Calculated properties

At the rev-vdW-DF2 level, CCCCC* dissociation into CCC* and C2* on Ru(10$\bar{1}$5) (remark: not checked against measurements) shows a reaction energy (each species adsorbed separately) of -0.83 eV.